DFT results

Formula	Symmetry	Case	Theory	Remark	Result	experimental value
NbMoN2	P4/mmm	lattice parameters set to HfNbN2 values	RPBE	-	near-Fermi-level density of states (DOS, window half-width ≈ 0.2 eV) 0.744 states/eV per atom; ⟨vF⟩ 4.790 10⁵ m/s; maximum site-projected spin moment 0.000 Bohr magnetons	-
Pt3Pb2TeS	R3m	-1% uniaxial strain along [0001]	PBE	doubtful	near-Fermi-level density of states (DOS, window half-width ≈ 0.2 eV) 0.266 states/eV per atom	-
LiAgO	P6_3/mmc	-	LDA	doubtful	near-Fermi-level density of states (DOS, window half-width ≈ 0.2 eV) 0.143 states/eV per atom	-
RuCoSi4	P4/mmm	at 4 GPa	PBEsol	-	near-Fermi-level density of states (DOS, window half-width ≈ 0.2 eV) 0.412 states/eV per atom	-
ordered W0.5Mo0.5	Cmme	(010) plane strained biaxially by +1%	LDA	-	near-Fermi-level density of states (DOS, window half-width ≈ 0.2 eV) 0.545 states/eV per atom; ⟨vF⟩ 7.252 10⁵ m/s	-
CuAgCo	Imm2	external pressure of 6 GPa	r2SCAN	doubtful: the average over energy may be far from the value at the Fermi level itself, and can even change the other way	near-Fermi-level density of states (DOS, window half-width ≈ 0.2 eV) 0.631 states/eV per atom	-
Sn2In3Ag3	Pm	-	PBEsol	-	near-Fermi-level density of states (DOS, window half-width ≈ 0.2 eV) 0.371 states/eV per atom	-
awaruite (FeNi3)	-	-	PBEsol	-	near-Fermi-level density of states (DOS, window half-width ≈ 0.2 eV) 0.733 states/eV per atom; ⟨vF⟩ 3.278 10⁵ m/s; DOS spin polarization near EF -58.89 %; shear modulus (VRH average) 110.9 GPa; polycrystalline Young's modulus (Hill) 286.1 GPa; elastic constant C11 318.1 GPa	C11 246 GPa (298 K)
tetragonal RuTa	-	-	revPBE+SOC	-	near-Fermi-level density of states (DOS, window half-width ≈ 0.2 eV) 1.009 states/eV per atom; ⟨vF⟩ 4.712 10⁵ m/s	-
Ni3PdSiGe3	Pm	+3.6% [100] uniaxial strain	PW91	-	near-Fermi-level density of states (DOS, window half-width ≈ 0.2 eV) 0.318 states/eV per atom	-
TiSTe	-	two-dimensional crystal, strained +1% along both in-plane axes	PBE+SOC	doubtful	near-Fermi-level density of states (DOS, window half-width ≈ 0.2 eV) 0.372 states/eV per atom	-
TiS2	P-3m1	(0001) plane strained biaxially by -3%	r2SCAN+rVV10	-	near-Fermi-level density of states (DOS, window half-width ≈ 0.2 eV) 0.118 states/eV per atom; strain energy 21.32 meV atom⁻¹; direction-averaged in-plane stress σip (positive for tension) -5.865 GPa	-
Si3CGe2	P3m1	-0.5% biaxial strain in the (10-10) plane	GFN1-xTB (tight binding)	-	near-Fermi-level density of states (DOS, window half-width ≈ 0.2 eV) 0.074 states/eV per atom; strain energy -8.903 meV atom⁻¹; direction-averaged in-plane stress σip (positive for tension) 2.251 GPa	-
CuRu	P-6m2	-	PBEsol	-	near-Fermi-level density of states (DOS, window half-width ≈ 0.2 eV) 1.218 states/eV per atom; ⟨vF⟩ 3.699 10⁵ m/s	-
In3Au2Sb	R3m	(0001) plane strained biaxially by -0.75%	SCAN	-	near-Fermi-level density of states (DOS, window half-width ≈ 0.2 eV) 0.331 states/eV per atom	-
TaNb4P5	R-3m	at 12 GPa	TPSS	-	near-Fermi-level density of states (DOS, window half-width ≈ 0.2 eV) 0.691 states/eV per atom	-
beta-Sn	-	-	PBE+D3	-	near-Fermi-level density of states (DOS, window half-width ≈ 0.2 eV) 0.466 states/eV per atom; ⟨vF⟩ 12.91 10⁵ m/s	-
CoNiGeSi	Pmn21	-3.6% biaxial strain in the (001) plane	r2SCAN	-	near-Fermi-level density of states (DOS, window half-width ≈ 0.2 eV) 0.381 states/eV per atom	-
MgRuP2	R3m	-	LDA	-	near-Fermi-level density of states (DOS, window half-width ≈ 0.2 eV) 0.866 states/eV per atom; ⟨vF⟩ 3.410 10⁵ m/s	-
FeMnAs	P-62m	(0001) plane strained biaxially by +1%	PBEsol	-	near-Fermi-level density of states (DOS, window half-width ≈ 0.2 eV) 0.660 states/eV per atom; DOS spin polarization near EF -62.73 %; maximum site-projected spin moment 2.934 Bohr magnetons	unstrained FeMnAs (P4/nmm): ordered moment 3.6 μB (for Mn, neutron diffraction)
NiCoFe2B4	Pm	-	PBE	-	near-Fermi-level density of states (DOS, window half-width ≈ 0.2 eV) 0.486 states/eV per atom; DOS spin polarization near EF -61.79 %; maximum site-projected spin moment 0.621 Bohr magnetons	-
CoNi4Cu5	P-6m2	at 10 GPa	PBEsol	-	near-Fermi-level density of states (DOS, window half-width ≈ 0.2 eV) 0.870 states/eV per atom; DOS spin polarization near EF -23.95 %; maximum site-projected spin moment 1.497 Bohr magnetons	-
WMoSi4	C2/m	-1% uniaxial strain along [100]	PBEsol	doubtful: the average over energy may be far from the value at the Fermi level itself, and can even change the other way	near-Fermi-level density of states (DOS, window half-width ≈ 0.2 eV) 0.083 states/eV per atom	-
PdCo5	R32	-2% [1-100] uniaxial strain	SCAN	-	near-Fermi-level density of states (DOS, window half-width ≈ 0.2 eV) 0.708 states/eV per atom; DOS spin polarization near EF -65.75 %; maximum site-projected spin moment 1.896 Bohr magnetons	-
Cs4GaVAs4	I222	-3.6% biaxial strain in the (010) plane	LDA	-	near-Fermi-level density of states (DOS, window half-width ≈ 0.2 eV) 0.171 states/eV per atom; maximum site-projected spin moment 0.000 Bohr magnetons	-
MoZrS4	P-6m2	(0001) plane strained biaxially by -2.4%	r2SCAN+rVV10	doubtful	near-Fermi-level density of states (DOS, window half-width ≈ 0.2 eV) 0.122 states/eV per atom	-
NiCo2Si6	P-3m1	-	LDA	-	near-Fermi-level density of states (DOS, window half-width ≈ 0.2 eV) 0.214 states/eV per atom	-
stannite-type SnMnCu2Se4	-	+3.6% shear, axes [001] and [100]	r2SCAN	-	near-Fermi-level density of states (DOS, window half-width ≈ 0.2 eV) 0.101 states/eV per atom; DOS spin polarization near EF 9.99 %; maximum site-projected spin moment 4.158 Bohr magnetons	-
WHfN2	P-6m2	-1.5% [1-100] uniaxial strain	PBEsol	-	near-Fermi-level density of states (DOS, window half-width ≈ 0.2 eV) 0.391 states/eV per atom; strain energy 2.158 meV atom⁻¹; uniaxial tensile stress (negative in compression) -3.921 GPa	-
Zr2Pb2P3Cl3	P-6m2	-	WC	doubtful	near-Fermi-level density of states (DOS, window half-width ≈ 0.2 eV) 0.506 states/eV per atom	-
IrTi2HfSi4	Pm	-	PBEsol	-	near-Fermi-level density of states (DOS, window half-width ≈ 0.2 eV) 0.495 states/eV per atom	-
ZrTi2N3	I4/mmm	-2% biaxial strain in the (001) plane	PBE	-	near-Fermi-level density of states (DOS, window half-width ≈ 0.2 eV) 0.381 states/eV per atom; strain energy 17.38 meV atom⁻¹; direction-averaged in-plane stress σip (positive for tension) -13.96 GPa	-